DFT results

Formula & Case & Functional & Remark & Result \\
\hline
metal-ferroelectric-metal stack of (001)-oriented P4mm PbZr0.5Ti0.5O3 and Cu(001) electrodes at zero bias & 16 cation planes thick, ending in (Zr,Ti)O2 below and PbO above, ordered alloy, fcc Cu strained to fit the film, single domain, polarized away from the top interface & PBEsol with a finer k-mesh on r²SCAN+rVV10 geometries & the same calculation in HSE06 missed its lab check; an interface reacted; a band edge may be pinned at the Fermi level & electron barrier (interface that the polarization points away from) 0.83 eV; electron barrier (interface that the polarization points toward) 0.19 eV; hole barrier (interface that the polarization points away from) 1.57 eV; hole barrier (interface that the polarization points toward) 2.21 eV \\
free-standing (111) slab of polar orthorhombic (Pca21) HfO2 with 5 cation layers & polar c axis, 4 NH substituting for O per face in a 45 Å² surface cell & one-shot HSE06 on r²SCAN+rVV10 orbitals and geometries & not checked against measurements; sensitive to the arrangement of H; the k-mesh can miss a band edge & electron affinity (from the bulk band edge, polarization's negative face) 0.73 eV \\